Calculated properties

crystal, symmetry, system, experiment, theory, remark, result
Zn3Al, "I4/mmm, tetragonal", "neutral Zn-on-Al antisite defect (Zn_{Al}), calculated in a cell of 32 atoms", -, r2SCAN meta-GGA, -, average outward relaxation of the first-neighbor shell around the defect -0.011 Å; displacement d_max of the most displaced host atom 0.020 Å
BeNi2Si, P4/mmm, "neutral Si vacancy, 32-atom cell", -, HSE06 hybrid DFT, -, mean density of states in a window of roughly ±0.4 eV centred on EF 0.347 states/eV per atom
Ca3LaPt8, "P3m1, trigonal", -, -, HSE06 hybrid DFT, -, mean density of states in a window of roughly ±0.4 eV centred on EF 0.417 states/eV per atom
V3Mn2Fe(1 1 0) surface, "P4/mmm, tetragonal", 8.0 Å thick film, -, r2SCAN meta-GGA, doubtful, mean nearest-neighbour distance 2.527 Å; film thickness measured between the outermost atomic centers 6.511 Å; minimum interatomic distance 2.442 Å
Y2Mn3NiSi4, P-4m2, -, -, HSE06 hybrid DFT, -, theoretical VBM–CBM gap 0.00 eV
RuSn2, "I4/mcm, tetragonal", "Pt-for-Sn substitution (Pt_{Sn}), 1 of 16 replaced", -, r²SCAN+SOC, doubtful: it includes the strain energy of another functional's geometry, ΔE_sub 0.66 eV
NiPdSi, "P-62m, hexagonal", -, -, DFT-LDA, -, V/N 12.1 A^3/atom
ZrPd2In, -, "slab cut parallel to the (110) plane, ~7 Å thick, outermost In replaced by Al", -, r2SCAN meta-GGA, doubtful, mean density of states in a window of roughly ±0.2 eV centred on EF 0.644 states/eV per atom
Zr2Mo2C3, "R3m, rhombohedral", "neutral Mo vacancy (V_{Mo}) (3-fold site), calculated in a cell of 28 atoms", -, HSE06 hybrid DFT, -, mean density of states in a window of roughly ±0.4 eV centred on EF 0.399 states/eV per atom
SiGe(0 1 0) surface, "P2_1/m, monoclinic", "slab thickness 5.9 Å, H-passivated", "Si0.5Ge0.5 (alloy, amorphous): optical gap = 1.45 eV (film, hydrogenated a-Si,Ge:H, about 50 at.% Ge, glow discharge, Tauc plot)", HISS, -, theoretical VBM–CBM gap 2.42 eV
Ga3BAs4, "P1, triclinic", -, -, r²SCAN+D3(BJ), -, theoretical width of the largest electronic gap close to EF 0.671 eV; theoretical HOMO-LUMO gap 0.671 eV
L12 TiIr3, Pm-3m, "(111) surface, 8.9 Å film", -, HSE06 hybrid DFT, -, work function Φ 4.92 eV
YZr4N4(0 0 1) surface, "I4/m, tetragonal", 9.1 Å thick film, -, HSE06 hybrid DFT, doubtful: it includes the strain energy of another functional's geometry, E_surf 1.55 J/m²
Ga3PAs2(0 1 0) surface, "Cc, monoclinic", 11.8 Å thick film, -, HSE06 hybrid DFT, -, E_surf 0.76 J/m²
Bi3AsTe3, "P2_1/m, monoclinic", -, -, GGA-PBEsol, -, lattice parameter a 8.647 Å; lattice parameter b 4.313 Å; c 12.24 Å; crystallographic density Dx 7.894 g/cm3; mean nearest-neighbour distance 2.962 Å; β angle of the conventional unit cell 90.34 deg
Sr2MgRh4Ge3, "P-4m2, tetragonal", "neutral Ge-on-Rh antisite defect (Ge_{Rh}) (site 2 of 3), calculated in a cell of 30 atoms", -, HSE06 hybrid DFT, -, mean density of states in a window of roughly ±0.4 eV centred on EF 0.358 states/eV per atom
MgSn4Te5(11-20) surface, "R-3m, rhombohedral", 4.4 Å thick film, -, HSE03, -, theoretical minimum vertical band gap 1.639 eV
NbRu3Ge2, P4/mmm, "(110) surface, 6.3 Å film", -, HSE06 hybrid DFT, -, theoretical VBM–CBM gap 0.00 eV
Sc6Sb5Se, "C2/m, monoclinic", "neutral O interstitial (O_{i}), calculated in a cell of 36 atoms", -, BLYP, -, mean density of states in a window of roughly ±0.4 eV centred on EF 0.239 states/eV per atom
Zr3TiSb2As2, "P3m1, trigonal", "Ta-for-Zr substitution (Ta_{Zr}) (site 2 of 3), 1 of 12 replaced", -, GGA-PBEsol, -, mean density of states in a window of roughly ±0.4 eV centred on EF 0.354 states/eV per atom
W3P, C2, "S substituting for P, 1 in 8", -, DFT-LDA, doubtful: it includes the strain energy of another functional's geometry, ΔE_sub 1.09 eV
Ba2Nb5O9, "P4/mmm, tetragonal", "Hf-for-Ba substitution (Hf_{Ba}), 1 of 4 replaced", -, mBEEF, doubtful: it includes the strain energy of another functional's geometry, ΔE_sub 5.17 eV
rubidium indium molybdate, "P-3m1, trigonal", "neutral Mo vacancy (V_{Mo}), calculated in a cell of 36 atoms", -, DFT-LDA, -, theoretical HOMO-LUMO gap 1.011 eV
chalcopyrite zinc tin diphosphide, -, "Ta-for-Zn substitution (Ta_{Zn}), 1 of 8 replaced", "undoped ZnSnP2 (chalcopyrite, I-42d): band gap = 1.66 eV (at Γ)", r2SCAN meta-GGA, -, theoretical width of the largest electronic gap close to EF 0.329 eV